Calculated properties

HSE06 hybrid DFT run on A-lanthanum oxide, zirconium substitutional on lanthanum complexed with an oxygen monovacancy (ZrLa–VO), charge 0, spin 1/2, on the O site with 4 La at a mean 2.39 Å, about Cs symmetry, nucleus: La with 7 O at 2.36 to 2.69 Å, 3.99 Å from the atom with the most spin, mean of 2 alike (remark: hardly checked against measurements for such a metal; this charge is never the stable one; the orbital term is left out, and may be large; the isotropic part lacks core polarization) finished: isotropic part of the ¹³⁹La hyperfine tensor = 8.80 MHz, ¹³⁹La dipolar hyperfine term A_dip (A∥ = A_iso + 2A_dip) = 0.45 MHz